- TbIrIn (space group P-62m): r2SCAN wavelength at the reflectance minimum 540 nm, reflectivity at the dip wavelength 46 %
- tetragonal Y2NiGa intermetallic (space group P4/mmm): r2SCAN ε2^inter(0.5 eV) 57, ε2^inter(0.75 eV) 43, ε2^inter(1 eV) 29, ε2^inter(1.25 eV) 23, ε2^inter(1.5 eV) 18, ε2^inter(2 eV) 18